Calculated properties

crystal, space group, system, theory, remark, result
tetrapalladium sulfide (Pd4S), #114, "ε_[110] = +1%, uniaxial", SevenNet-l3i5 (machine-learned potential), -, mean atomic volume 15.4 Å³/atom
Al2 N1 P1, #156, -, DFT (PBEsol), -, single-crystal elastic constant C44 45.47 GPa; Poisson's ratio (Voigt–Reuss–Hill average) 0.296; empirically estimated Vickers hardness 8.304 GPa; isotropic aggregate VP 8.319 km/s; transverse elastic wave velocity in the polycrystal 4.474 km/s; Debye temperature derived from elastic moduli 603.7 K
Ca2AgSi, Fm-3m, -, MS-PBEl, -, D(E) averaged from about 0.2 eV below to about 0.2 eV above EF 0.409 states/eV per atom; average vF 5.571 10⁵ m/s
Bi1 Hg1 O1 Se1, #5, -, MACE-MPA-0 (machine-learned potential), doubtful, bulk modulus B0 26 GPa
La2CoSn, R3m, -, DFT (PBEsol), -, bulk modulus B0 54 GPa
Cs3 S3 Sb1, #160, -, r2SCAN+D4, -, effective mass of electrons 0.76 m0
Al2 As2 Ga1 P1, #156, at 1 gigapascals, DD-r2SCANH, -, calculated Eg 2.05 eV
Ga1 Ni1 Ta1, #216, -, optB88-vdW, -, ΔEf -0.34 eV/atom
Al5 Cu4 Ru1, #83, -, OFR2, -, ΔEf -0.35 eV/atom
Ag1 Se2 Y1, #5, -, vdW-DF-cx, -, effective mass of electrons 0.55 m0
titanium (Ti), #70, -, r2SCAN meta-GGA, -, D(E) averaged from about 0.2 eV below to about 0.2 eV above EF 1.913 states/eV per atom; average vF 2.391 10⁵ m/s
Mg2 O7 Ta2, #12, -, HSE03+SOC, -, mean atomic volume 13.6 Å³/atom